rev-vdW-DF2 run on CCHCH(O)CC/Ru(10-15) adsorption system finished: shortest C-Ru distance (adsorbate C, surface Ru) = 2.02 Å, shortest O-Ru distance (adsorbate O, surface Ru) = 2.08 Å, longest intra-adsorbate C-C bond length = 1.53 Å, longest C–H bond in the adsorbed species = 1.11 Å, C-O bond length of the adsorbed species = 1.48 Å